Simulation summary

With SCAN, we obtain for ThSi2-type YSi2 (biaxially strained by +1.5% in the (001) plane) a density of states within about 0.2 eV of the Fermi level of 0.449 states/eV per atom.